{"formula": "ordered Al0.25In0.75N", "sg": "P-43m, cubic", "xc": "LAK", "remark": "doubtful", "hole mass (harmonic mean over directions) [m_e]": 1.411}